free-standing (112) slab of tetragonal (P42/nmc) HfO2 with 8 cation layers, reference cell for hkl: 3.6 × 3.6 × 5.2 Å, adsorbate loading per face: 1 NH3 per 36 Å² by r²SCAN+rVV10 (remark: not checked against measurements; it may have no barrier to the lower form; sensitive to the arrangement of H; only metastable) => interlayer spacing between cation layers 1 and 2 (numbered from the surface with the higher vacuum level) 1.632 angstrom, interlayer spacing between cation layers 2 and 3 (numbered from the surface with the higher vacuum level) 1.884 angstrom, interlayer spacing between cation layers 3 and 4 (numbered from the surface with the higher vacuum level) 1.795 angstrom, interlayer spacing between cation layers 4 and 5 (numbered from the surface with the higher vacuum level) 1.819 angstrom, interlayer spacing between cation layers 5 and 6 (numbered from the surface with the higher vacuum level) 1.802 angstrom, interlayer spacing between cation layers 6 and 7 (numbered from the surface with the higher vacuum level) 1.891 angstrom